Simulation summary

Calculations on Sr on Al's site in ScAl7N8 [Cm] (an ordered alloy, on the 2a site with 4 N neighbours at a mean 1.91 Å) with r2SCAN (remark: this charge state isn't settled) yield a Sr–N nearest-neighbour bond length for charge +2 of 2.29 angstrom, a magnitude of the Sr displacement from its lattice site for defect charge +2 of 0.12 angstrom, a Sr–N nearest-neighbour bond length for charge +1 of 2.29 angstrom and a magnitude of the Sr displacement from its lattice site for defect charge +1 of 0.16 angstrom.